Computed values

Compound	Symmetry	Case	Functional	Result
LaGdCoAlO6	Pc	-	r²SCAN+U	density ρ 7.40 g/cm³; energy relative to competing phases 20 meV/atom
tetragonal NaFe2As2	I4/mmm	-	r2SCAN meta-GGA	density ρ 4.87 g/cm³; energy relative to competing phases -15 meV/atom; E_coh 3.53 eV/atom; D(EF) 0.14 per eV per atom
PbHfO3	R3c	-	DFT (PBE)	density ρ 9.88 g/cm³; energy relative to competing phases 8 meV/atom; E_coh 6.25 eV/atom
cubic Ba8SiAs4Te4	F-43m	-	r²SCAN+rVV10	density ρ 4.94 g/cm³; energy relative to competing phases 125 meV/atom; E_coh 4.16 eV/atom
rhombohedral TmMn4Ge2	R-3m	-	r2SCAN meta-GGA	density ρ 7.69 g/cm³; energy relative to competing phases 52 meV/atom; D(EF) 0.44 per eV per atom
orthorhombic BaGeO2Te	Pma2	-	r²SCAN+rVV10	density ρ 5.08 g/cm³; E_coh 4.83 eV/atom
orthorhombic Sr3PtN2	Pnma	-	r2SCAN meta-GGA	density ρ 5.88 g/cm³; energy relative to competing phases 88 meV/atom; E_coh 4.11 eV/atom; D(EF) 0.17 per eV per atom
V8Ir	R-3	no spin	r2SCAN meta-GGA	density ρ 8.38 g/cm³; E_coh 5.22 eV/atom; D(EF) 1.066 per eV per atom
orthorhombic Cs2PbSn	Pmmn	-	r2SCAN meta-GGA	density ρ 4.88 g/cm³; E_coh 2.26 eV/atom
tetragonal YbBi2O4Cl	P4/mmm	-	r2SCAN meta-GGA	density ρ 8.71 g/cm³; energy relative to competing phases -77 meV/atom; E_coh 4.51 eV/atom
orthorhombic KCoF4	Cmc2_1	-	r²SCAN+U	density ρ 3.35 g/cm³; energy relative to competing phases 31 meV/atom
triclinic C6H4O4S2	P1	-	r²SCAN+D4	density ρ 1.76 g/cm³; energy relative to competing phases 190 meV/atom